r²SCAN+rVV10 predicts that the (100) surface of KAgSe (space group Cmcm) has a surface energy of 0.28 J/m².
strained cells' levels (r²SCAN, without spin-orbit coupling) predicts that CsCuO (space group No. 63) (temperature: 900, bands: hse06, carriers: electrons, doping: 19) has a conduction-band deformation potential of 0.4 eV.